## AlHS2 in Pmn21
time-dependent LDA results
main peak of electron energy loss by TDDFT: 18.5 eV

## ThOs2Al in R-3m
r2SCAN results
volume: 18.3 Å³/atom